{"formula": "monoclinic HfO2", "case": "nitrogen–titanium defect pair (N_i–Ti_Hf), charge 0, spin 1/2, about C1 symmetry, nucleus: Hf with 6 O at 2.03 to 2.25 Å and 1 N at 2.24 Å, 2.24 Å from the atom with the most spin", "xc": "DD-PBE0 on HSE06 geometries", "remark": "hardly checked against measurements for such a metal; this charge is never the stable one; the isotropic part lacks core polarization", "¹⁷⁷Hf isotropic hyperfine parameter a_iso [MHz]": 17.4, "¹⁷⁷Hf anisotropic hyperfine parameter b (A∥ = a + 2b) [MHz]": 2.24}